Simulation summary

[r²SCAN+rVV10] VZn₂ (Cmmm, #65): modulus of elasticity in shear = 72 GPa, modulus of elasticity = 179 GPa
[r²SCAN+rVV10] Gd2SnSe5 (Pbam): modulus of elasticity in shear = 39 GPa, modulus of elasticity = 98 GPa
[r²SCAN+U] CaFe3Si4O12 (P21): modulus of elasticity in shear = 54 GPa, modulus of elasticity = 139 GPa
[r²SCAN] NbVC (P3m1, #156): modulus of elasticity in shear = 81 GPa, modulus of elasticity = 217 GPa
[r²SCAN] Na3Ag3W2O6F6 (R-3): modulus of elasticity in shear = 15 GPa, modulus of elasticity = 41 GPa
[r²SCAN] Ag₄(SO₄)Se (P2₁3, #198): modulus of elasticity in shear = 16 GPa, modulus of elasticity = 43 GPa
[r²SCAN+rVV10] ZrHSe (Cm, #8): modulus of elasticity in shear = 73 GPa, modulus of elasticity = 180 GPa
[r²SCAN+rVV10] CeTh3O8 (R-3m): modulus of elasticity in shear = 91 GPa, modulus of elasticity = 238 GPa